Computed values

clean (100) surface of germanium with p(2×2) ordering of buckled dimers, In atom (in C2H6In; bonded to 2 C, and to 2 Ge of the surface) of the adsorbed product of the step InMe3 → InMe2* + Me*, coverage 0.78 per nm² by r2SCAN+rVV10 (remark: the product may have lower forms) -> In–C bond length 2.17 angstrom, shortest In–Ge bond length to the surface 2.74 angstrom, largest In(adsorbate)–Ge(surface) bond distance 2.95 angstrom, z coordinate relative to the highest non-hydrogen atom of the slab without adsorbate 1.8 angstrom
bare anatase-phase TiO₂ (101) substrate, surface Ti atom (bonded to 4 O, and to N of the adsorbate; 0.9 Å below the adsorbate-free surface's top heavy atom) beside the adsorbed product of the step Hf(NMe2)3* → Hf(NMe2)2* + NMe2* (earlier: Hf(NMe2)4 dissociates at its bond to NMe2), coverage 0.86 per nm² by HSE06 ΔSCF on r2SCAN+rVV10 geometries (remark: its lab check passed, but had no case like this; the product may have lower forms; less sure, as electrons probably drifted into a level that the hole pulls down; less sure for a transition metal in a compound) -> Ti 2p3/2 chemical shift referenced to the substrate's own Ti 2p3/2 line -0.93 eV
pre-reaction minimum on the gas-phase Al(N(CH₃)₂)3 + Br → Al(CH₃NCH₂)(N(CH₃)₂)2 + HBr abstraction pathway, doublet by ωB97M-V//ωB97X-D3(BJ) (remark: not checked against measurements) -> H_rel (298 K, separated reactants as zero) -184.0 kJ/mol
a-In-Ga-O (cation ratio In:Ga = 2:1), O atom (neighbours In at 2.08 Å (which has 6 O), In at 2.11 Å (6 O), In at 2.26 Å (7 O)), defect-free, quenched sample 2, 1 eV broadening, energy scale calibrated to ZnO's measured peak by r2SCAN with a full core hole (remark: such values missed their lab check; a learned potential made the glass) -> O K-edge absorption onset at a cross section of 0.25 Mb 531.23 eV, O K-edge XAS centroid (528–548 eV) 538.24 eV, E_peak (O K-edge XAS, peak 1 of 4) 532.9 eV, absorption peak position E_peak at the O K edge (peak 2 of 4) 536.0 eV, energy position of peak 3 of 4 in the O K-edge absorption spectrum 539.2 eV, energy of the 4th of 4 peaks in the oxygen K-edge X-ray absorption spectrum 546.3 eV
beta-Si3N4 (space group P63/m), C on Si's site next to Ti on Si's site, charge -3, spin 1/2, about C1 symmetry, nucleus: C with 3 N at 1.43 to 1.51 Å and 1 Si at 1.88 Å, part of the defect, 3.12 Å from the atom with the most spin by r2SCAN on HSE06 geometries -> atomic spin population (Voronoi partitioning) -0.002 electrons
ligand-exchange reaction ZrCl₄ + Al(N(CH₃)₂)3 → Zr(N(CH₃)₂)Cl₃ + Al(N(CH₃)₂)2Cl in the gas phase by PBE0-D3(BJ)//ωB97X-D3(BJ) (remark: not checked against measurements) -> enthalpy change of the reaction at 298 K -25.8 kJ/mol
amorphous GeSe network, reaction Ge-Ge + HCl → Ge-Cl + H-Ge of one molecule with one Ge-Ge bond, at one 2.52 Å bond picked as typical, with the attacked Ge bonded to 4 Ge, and the leaving Ge to 2 Se and 2 Ge at angles of 85°, 114° and 120° to the bond by transition-state theory on r2SCAN+rVV10 (remark: not checked against measurements; a learned potential made the glass; other bonds change too; may be several orders of magnitude too high; no tunnelling or back reaction) -> log₁₀ k (k in s⁻¹, from the reactant complex, 25 °C) -8.1, base-10 logarithm of the per-bond reaction rate in s⁻¹ under equilibrium with the gas phase (p = 1 bar, T = 25 °C) -25.4
cubic BAs (space group No. 216), vanadium-for-B substitution, in its lowest form at each charge by DD-r2SCAN (remark: not checked against measurements) -> relaxation volume ΔV_rel of the -1 charge state, Fermi energy at the valence band edge 12.3 Å^3, relaxation volume in charge state -1 with the Fermi level at the conduction band minimum 13.3 Å^3, gradient of formation energy against tensile biaxial strain, (001) plane, charge -1, p-type limit (EF at VBM) -171 meV/%, dE_f/dε for uniaxial stress ∥ [110] (ε > 0 in tension, q = -1, EF = E_VBM, min. over orientations) -86 meV/%, maximum strain derivative of the defect formation energy over orientations, uniaxial tension along [110], charge state -1, Fermi level at the VBM -82 meV/%